| Compound | Symmetry | Case | Theory | Remark | Result |
|---|---|---|---|---|---|
| (100) face of MgO with no adsorbed species | - | one impact of a neutral 25 eV Ar atom, incident along the normal, aimed at a point 0.1 Å from the highest Mg atom, on a line that passes 0.10 Å from Mg at the top and 0.09 Å from O 2.1 Å below the top, slab at 0 K, depths below the host's highest atom, negative above it | r²SCAN molecular dynamics | the total energy wasn't well conserved; one trajectory, not a mean | projectile kinetic energy E_k at time 61.1 fs 0.61 eV; projectile kinetic energy E_k at time 83.2 fs 2.70 eV; projectile kinetic energy E_k at time 100.2 fs 3.60 eV; projectile kinetic energy E_k at time 115.2 fs 3.74 eV; projectile kinetic energy E_k at time 130.1 fs 3.72 eV; projectile kinetic energy E_k at time 145.1 fs 3.69 eV |
| In-Ga-Zn oxide (amorphous, 3:2:1 metal atomic ratio) | - | O atom (bonded to 3 In and 1 Ga; 2.51 Å from the defect) at interstitial H (charge -1; as a hydroxyl; nearest metals Ga at 2.3 Å, In at 2.3 Å, In at 2.6 Å, In at 2.9 Å and Ga at 2.9 Å) | DFT (r2SCAN) | not checked against measurements; a learned potential made the glass; it may ionize in a larger cell; metals trap two of the electrons, and in HSE06 such forms are almost never as stable as charge +1; without the cell's charged background, about 0.2 eV higher per unit of positive charge; with the core hole its sign may differ | initial-state contribution to the O 1s binding energy shift from the average over O atoms in the defect-free film -0.12 eV; defect-induced initial-state shift in the O 1s binding energy of the same atom -0.07 eV |
| RuCp2 adsorbed on GaN(10-10), with one OH on each top Ga and one H on each top N | - | coverage 1.01 per nm², intact | ωB97M-V//r²SCAN+rVV10 | not checked against measurements | E_ads (negative for stable adsorption) -0.67 eV |
| HCOO on Ru(0001) with 5.9 preadsorbed Cl atoms per nm² | - | slab area 1.02 × 10⁻¹⁴ cm² per cell | rev-vdW-DF2 | this method missed its lab check on clean surfaces | formation energy referenced to gas-phase H2O, CH4 and H2 0.88 eV; adsorption energy difference from the bare surface (positive if weaker) 0.21 eV |
| aqueous oxidation of the Ge-Ge bond of Ge(OGeH3)(GeH3)2-GeH3 (a cluster model of germanium under its native oxide) by H2O2 | - | microsolvated by 3 additional waters, 1 mol/L etchant, concerted oxidation | ωB97M-V/C-PCM//B3LYP-D4 | this method missed its lab check | Gibbs energy change ΔG for forming the prereaction complex from the separated reactants at 25 °C 33.2 kJ mol⁻¹; Gibbs energy barrier ΔG‡ from separated reactants, Ge-Ge and O-O rupture with 2 Ge-O bonds formed, 25 °C 152.4 kJ mol⁻¹; G(product complex) − G(separated reactants) at 25 °C -334.9 kJ mol⁻¹ |
| SiCH3* on TiSi2(131) (C54 phase, Si/Ti termination, cell with a < b < c) | - | - | optB88-vdW//rev-vdW-DF2 | the same calculation in rev-vdW-DF2 missed its lab check | formation energy referenced to gas-phase CH4, SiH4 and H2 -0.68 eV |
| monoclinic HfO2 | - | pair made of Li at an interstitial site and Ti substituting for Hf (Li_i–Ti_Hf), charge 0, spin 1/2, about C1 symmetry, nucleus: Hf with 7 O at 2.04 to 2.25 Å, 3.37 Å from the atom with the most spin | hybrid DFT (HSE06) | - | Voronoi spin population of the atom 0.002 electrons; atomic d spin population ρ_d (PAW sphere) 0.001 electrons |
| beta-Ga2O3 | No. 12 | Mo substituting for Ga (Mo_Ga), Ga site type: 6 × O at mean 2.00 Å, spin polarization 0 μB at q = +3 and 1 μB at q = +2, metastable minimum used for q = +3 | DD-r²SCAN | such values missed their lab check | E_em^vert (e⁻ capture, initial q = +3) 2.72 eV; vertical photoionization energy for electron emission from charge state +2 5.07 eV |
| In-Ga-Zn oxide (amorphous, 3:1:2 metal atomic ratio) | - | O atom (neighbours Ga at 1.93 Å (which has 4 O), Zn at 1.98 Å (4 O), In at 2.27 Å (5 O), In at 2.31 Å (6 O); 2.77 Å from the defect) at an O vacancy (charge +2; the missing O was bonded to 2 In, 1 Ga and 1 Zn; nearest metals In at 1.9 Å, Ga at 2.0 Å, In at 2.6 Å, In at 2.9 Å and Zn at 3.2 Å), broadening of 1 eV, energy axis shifted so the ZnO peak matches experiment | LAK with a full core hole on r²SCAN geometries | not checked against measurements; a learned potential made the glass; includes a lasting rearrangement of the glass | σ_peak (O K-edge absorption, 1st of 2 peaks) 1.05 Mb; peak absorption cross section at the oxygen K edge (2nd peak out of 2) 1.00 Mb |
| aqueous complexation of [Ga(H2O)6]³⁺ with the dianion C7H4O3²⁻ yielding [Ga(C7H4O3)(H2O)4]⁺ plus 2 H2O | - | ligand, in any protonation state: salicylate | PBE0-D3(BJ)/SMD//B3LYP-D4 with no outer waters | the same calculation in ωB97M-V/SMD missed its lab check; the method's mean absolute error on like measurements is 10.0 log units | log K for binding at 25 °C 34.7 |
| a-In-Ga-O (cation ratio In:Ga = 3:1) | - | Ga atom (bonded to 4 O; 3.74 Å from the defect) at an O vacancy with one H 3.6 Å away (charge -1; as H on metal; the missing O was bonded to 3 In and 1 Ga; the metals nearest to the vacant site are Ga at 1.3 Å, In at 1.7 Å, In at 2.6 Å, In at 2.6 Å and In at 3.7 Å) | HSE06 on r²SCAN geometries | such values missed their lab check; a learned potential made the glass; metals trap two of the electrons, and in HSE06 such forms are almost never as stable as charge +1 | ⁷¹Ga quadrupole coupling constant (C_Q) 22.1 MHz |
| clean Ti(0001) | - | ordered monolayer of the phosphonic acid C10H6F17O3P (R-PO(OH)2 → RPO3H* + ½ H2, R = 1H,1H,2H,2H-perfluorodecyl), surface density 2.25 molecules per nm², 1 in each cell | rev-vdW-DF2 | not checked against measurements; r2SCAN+rVV10's magnetism here may be an artefact; without spin, though the layer may be magnetic | monolayer formation energy per molecule from the uncoated substrate and the vapor (negative values favorable) -4.82 eV; ΔE_rxn per unit area (vs uncoated surface + gas, negative if exothermic) -10.8 eV/nm² |
| single Co adatom on bare rutile TiO2(110) | - | prior to any reaction with the substrate | r²SCAN+rVV10 | this method missed its lab check; an atom lies within the surface; depends on the slab's thickness | adsorption energy relative to the isolated gas-phase atom (positive = exothermic) 3.37 eV |
| InGaZnO4 glass | - | reaction Ga-O + CH3OH → Ga-OCH3 + H-O of one molecule with one Ga-O bond, local geometry of one site picked for a low-energy final state: 1.84 Å bond from the attacked Ga (4 O ligands) to the leaving O (bound to 2 Ga and 1 Zn, angles to the bond 111° and 123°) | r²SCAN+rVV10 | a learned potential made the glass; other bonds change too | zero-point correction ΔE_ZPE for the intact molecule adjacent to the bond before reaction (vs. isolated molecule and pristine glass) 0.12 eV; reaction-energy zero-point correction ΔZPE (free gas and pristine glass as reference) 0.09 eV |
| Si | - | pair made of Te at a substitutional site and B at a substitutional site (Te_Si–B_Si), charge 0, spin 1/2, about Cs symmetry, nucleus: Te with 1 B at 2.40 Å and 3 Si at 2.64 to 2.66 Å, part of the defect, 2.66 Å from the atom with the most spin | PBEsol on HSE06 geometries | the cell is far too small for this state; sensitive to the k-mesh; the isotropic part lacks core polarization; in a test radical the isotropic part was over 25% off the all-electron value | isotropic hyperfine constant a_iso of tellurium-125 -2422 MHz; anisotropic ¹²⁵Te hyperfine constant b (A∥ = a + 2b) -5.23 MHz |
| gas-phase reaction Ir[MeC(NMe)2](CO)2 + OH → Ir(CH3NC(CH2)NCH3)(CO)2 + H2O | - | Me-amd: N,N'-dimethylacetamidinate | transition-state theory with Eckart tunneling on ωB97M-V//ωB97X-D3(BJ) | not checked against measurements; overstated, as the saddle lies below the reactants | decadic logarithm of the fraction of reactive collisions in the infinite-pressure limit at 100 °C -2.6; decadic logarithm of the fraction of reactive collisions in the infinite-pressure limit at 200 °C -3.2; decadic logarithm of the fraction of reactive collisions in the infinite-pressure limit at 300 °C -3.6; decadic logarithm of the fraction of reactive collisions in the infinite-pressure limit at 400 °C -3.8 |
| cubic GaAl3P4 | No. 215 | Rh substituting for Al (Rh_Al), ordered phase of the alloy | G0W0 from r²SCAN + r²SCAN relaxation energies | less sure for a partly filled d or f shell; not converged with the cell's size; not checked against measurements | charge-state transition level (+1/+2) referenced to the VBM 0.35 eV |
| h-BN | No. 194 | pair made of Mg substituting for B and C substituting for B (Mg_B–C_B), at the measured lattice, charge +1, spin 1/2, about C1 symmetry, nucleus: C with 3 N at 1.31 to 1.40 Å, part of the defect, 4.02 Å from the atom with the most spin | hybrid DFT (HSE06) | - | isotropic ¹³C hyperfine coupling constant -0.01 MHz; ¹³C anisotropic hyperfine parameter b (A∥ = a + 2b) -0.48 MHz; Voronoi spin population of the atom -0.001 electrons |
| reaction Rh(EtCp)(cod)* + O* → Rh(cod)* + cyclo[C(CH2CH3)CH(O)CHCHCH]* on Rh(100) | - | cod: 1,5-cyclooctadiene | harmonic transition-state theory on r²SCAN+rVV10//rev-vdW-DF2 | the same calculation in rev-vdW-DF2 missed its lab check on barriers; only an estimate, as no saddle converged | log10 of the backward rate constant in site⁻¹ s⁻¹ at 300 °C and unit coverages -8.8 |
| SiH2Cl2* → SiHCl2* + H* on the Si-terminated NbSi2(10-12) surface with 3.9 N(CH3)2/nm² preadsorbed | - | slab area 1.53 × 10⁻¹⁴ cm² per cell | harmonic transition-state theory on r²SCAN+rVV10//rev-vdW-DF2 | the same calculation in rev-vdW-DF2 missed its lab check on clean surfaces' barriers; the surface itself rearranges; the layer rearranges into a higher form than its reference, and a lower one may exist; getting through the layer probably has a higher barrier | log10 of the backward rate constant in site⁻¹ s⁻¹ at 300 °C and unit coverages 10.1; base-10 logarithm of the reaction probability per incident gas molecule at 300 °C, if not blocked by the layer -2.0 |
| In-Ga-Zn oxide (amorphous, 1:4:1 metal atomic ratio) | - | O atom (bonded to 3 Ga; 3.08 Å from the defect) at interstitial H (charge -1; as H on metal; nearest metals Zn at 1.6 Å, Ga at 1.8 Å, Ga at 2.4 Å, Ga at 2.8 Å and Ga at 2.9 Å) | HSE06 on r²SCAN geometries | such values missed their lab check; a learned potential made the glass; usually not the lowest form at this charge; includes a lasting rearrangement of the glass | ¹⁷O C_Q 6.49 MHz |
| aqueous-phase oxidation of Ge(SiH3)(OH)2-SiH3 (a model cluster for SiGe) with H2O2 at the Ge-Si bond | - | stepwise oxidative pathway, 1 M etchant, 6 added explicit waters | LC-ωPBE-D3(BJ)/SMD//B3LYP-D4 | this method missed its lab check | Gibbs free energy of the first intermediate (bond intact) relative to the separated reactants at 25 °C 85.0 kJ mol⁻¹; ΔG_rel of the 2nd intermediate vs. free reactants (uncleaved bond), 25 °C 64.4 kJ mol⁻¹; Gibbs free energy of INT3 relative to separated reactants (bond broken, nothing in its place, 25 °C) 58.6 kJ mol⁻¹; Gibbs energy of the fourth transition state relative to the separated reactants (Ge-O forms, O-O breaks and 2 H transfers, 25 °C) 105.7 kJ/mol |
| adsorbed Zr monomer at a type-B step (triangular microfacet) on Ir(111) | - | - | transition-state theory on PBEsol with r²SCAN+rVV10's prefactor | the same calculation in r2SCAN+rVV10 missed its lab check on barriers | single-path rate of terrace migration by hopping at 25 °C 2.2e+06 s⁻¹; single-path rate of terrace migration by hopping at 100 °C 3.6e+07 s⁻¹; single-path rate of terrace migration by hopping at 250 °C 8.7e+08 s⁻¹; single-path rate of terrace migration by hopping at 400 °C 5.2e+09 s⁻¹ |
| SiH3CH3* → SiH2CH3* + H* on the Si-terminated Mo3Si(110) surface with 7.4 CH3/nm² preadsorbed | - | slab area 1.35 × 10⁻¹⁴ cm² per cell | rev-vdW-DF2 | this method missed its lab check on clean surfaces' barriers; the layer rearranges into a higher form than its reference, and a lower one may exist; the layer has a lower arrangement that the search missed | transition-state energy relative to the adsorbed reactant 0.25 eV |
| amorphous Ga-Zn oxide (Ga:Zn = 1:1) | - | O atom (neighbours Ga at 1.83 Å (which has 4 O), Ga at 1.88 Å (4 O), Zn at 1.97 Å (5 O)), defect-free, quenched sample 7 | LAK ΔSCF on r²SCAN geometries | not checked against measurements; a learned potential made the glass | O 1s core-level binding energy shift relative to the O average in the defect-free film 0.32 eV |
| Cr-substituted wurtzite GaN (25% cation-site substitution) | - | cell and ions relaxed to zero stress, single Ga36Cr12N48 SQS cell | r²SCAN+rVV10 | an electronic state is unsure | mean net Bader charge of Ga 1.66 e; mean net Bader charge of Cr 1.56 e; mean net Bader charge of N -1.63 e |
| cubic OsAl | No. 221 | He diffusing interstitially | DFT (r2SCAN) | not checked against measurements | migration energy for three-dimensional diffusion excluding zero-point energy 0.67 eV; zero-point-corrected energy barrier to three-dimensional migration 0.67 eV |
| wet-etch step in which aqueous F⁻ with NH4⁺ cleaves the Si-Si bond of SiHF2-SiH3 (cluster model of Si) | - | 1 M pre-complexed etchant, +3 explicit H2O, associative route | DLPNO-CCSD(T)/CBS//B3LYP-D4 plus ωB97M-V/SMD solvation | this method missed its lab check; in ωB97M-V/SMD it lies below a neighboring minimum, so is no barrier from that side | ΔG‡ of TS3 (step with 2 H transfers) with respect to the separated reactants at 25 °C 42.6 kJ mol⁻¹ |
| gas-phase oxidative addition of H2O to MoI4 to form MoH(OH)I4 | - | - | r²SCAN-D4//ωB97X-D3(BJ) | the same calculation in ωB97M-V missed its lab check on transition metals' reaction enthalpies | 298 K reaction enthalpy 77.8 kJ mol⁻¹ |
| SiH3 adsorbed on Si-terminated NiSi2(111) precovered with 5.2 CH3 per nm² | - | 1.15 nm² cell | r²SCAN+rVV10//rev-vdW-DF2 | the same calculation in rev-vdW-DF2 missed its lab check on clean surfaces | formation energy relative to SiH4(g) and H2(g) -0.55 eV; adsorption energy difference from the bare surface (positive if weaker) 0.20 eV |
| hexagonal TaN | No. 187 | Sn impurity, Δμ_i ≤ 0 and vacancy E_f ≥ 0 as the only bounds on the rich limits, no limits from other compounds | DFT (r2SCAN) | this method missed its lab check; may not be converged with the cell's size; this route is in doubt | equilibrium activation energy for diffusion by the N vacancy mechanism, relative to its most stable site (Ta-rich limit) 10.98 eV; Q (V_N mechanism, equilibrium, N-rich, from the most stable site) 18.94 eV |
| CuAu-I ordered InGaAs2 | No. 115 | pair made of Zn substituting for Ga and Te substituting for As (Zn_Ga–Te_As), In and Ga in alternate (001) planes (the real alloy is mostly random), charge 0, atom: In with 3 As at 2.60 to 2.61 Å and 1 Te at 2.83 Å, 2.8 Å from the defect | PBEsol ΔSCF on r²SCAN geometries | such values missed their lab check, which had only other elements; one k-point can split like atoms by about 0.3 eV | In 3d BE shift vs. pristine crystal 0.18 eV |